BaCaAg$_2$TeSF$_2$ (Imm2) by PBEsol+D3(BJ) (remark: doubtful: it includes the strain energy of another functional's geometry) -> mixing energy relative to BaCaAg$_2$Te$_2$F$_2$ and BaCaAg$_2$S$_2$F$_2$ in the P4mm structure 28.68 meV per atom